With r²SCAN+rVV10, we obtain for anti-Ruddlesden–Popper Bi$_2$Ca$_4$O an E$_f$ of -1.76 eV atom⁻¹.
With HSE06, we obtain for monoclinic CuCsH$_2$S$_2$ (P2$_1$/c) a calculated E$_g$ (direct) of 4.26 eV.
With r²SCAN+rVV10, we obtain for KNbTe2 (P63/mmc) a magnetic moment per atom of 0.00 μB per atom.
Calculations on tetragonal YLiTe$_2$ (I4$_1$/amd) with r²SCAN+rVV10 yield a magnetic moment per atom of 0.00 μB per atom.
Calculations on the TaC electrode on a bilayer dielectric of 1.2-nm-thick HfO$_2$ and 0.4-nm-thick SiO$_2$ with 3 carbon atom(s) in the oxygen plane with PBEsol yield a work of separation of 8.99 J/m².
Calculations on cubic PtRaP (P2$_1$3) with r2SCAN yield an E$_f$ of -1.12 eV atom⁻¹.
Calculations on tetragonal AgCa$_{26}$S$_{27}$ (I4/mmm) with r2SCAN (remark: the magnetic order is undecided) yield a magnetic moment per atom of 0.02 μB per atom.
Calculations on C–Si in Al24Ga12N36 with HSE06 configuration-coordinate curves (equal parabolas), with PBE+U band edges corrected to HSE06 yield a h⁺ capture barrier of 0.0363 eV.
Calculations on BaPt2B2C (I4/mmm) with r2SCAN yield a crystal density of 10.91 g/cm³, an energy of cohesion of 6.01 eV atom⁻¹ and an electronic density of states at the Fermi level N(E$_F$) of 0.14 per eV per atom.
With r²SCAN+rVV10, we obtain for double perovskite ScNaCs$_2$Cl$_6$ (Fm$\bar{3}$m) an E$_f$ of -2.48 eV atom⁻¹.
With r2SCAN, we obtain for rhombohedral AlScO$_3$ (R3c) (remark: without LO-TO splitting) a highest optical phonon frequency at Γ of 719 cm⁻¹.
Calculations on cubic HgNi$_4$La (F$\bar{4}$3m) with the learned potential PET-OMATPES, at its own relaxed structure and not DFT's yield an equilibrium volume predicted by a machine-learned interatomic potential of 15.16 Å³ per atom, an E$_f$ (MLIP energies, MLIP-relaxed geometries) of -0.189 eV atom⁻¹ and a machine-learned force field energy above the hull of competing phases at MLFF-optimised geometries of 84 meV per atom.
With r²SCAN+rVV10, we obtain for tetragonal Ca$_2$NF (I4$_1$/amd) a magnetic moment per atom of 0.00 μB per atom.
Measurements on CuLa3GeS7 (P63) find a band gap of 2.57 eV (hexagonal, approximate value). Calculations on hexagonal CuLa$_3$GeS$_7$ (P6$_3$) with HSE06 yield a calculated E$_g$ (direct) of 2.92 eV.
Calculations on K2TiTeO6 (#146) with r2SCAN yield a magnetic moment per atom of 0.00 μB per atom.
With PBE, we obtain for rhombohedral Ga$_4$AuPd$_3$ (R3) a magnetic moment per atom of 0.00 μB per atom.